{"compound": "the reaction RhF6* + H* → RhF5* + HF* on Rh(111) precovered with 9.9 H per nm²", "system": "1.01 nm² cell", "method": "rev-vdW-DF2", "remark": "the barrier may be too low, as DFT didn't follow the whole path; DFT didn't follow the whole path", "d(Rh–F) at the transition state for the bond being cleaved [Å]": 2.07, "fluorine-hydrogen distance in the activated complex (bond being formed) [Å]": 1.28, "ν_imag of the transition state (magnitude, slab frozen) [cm⁻¹]": 822, "Bader charge on the adsorbate in the transition state (net) [e]": -0.99, "ΔE_ZPE‡ for the forward reaction [eV]": -0.08}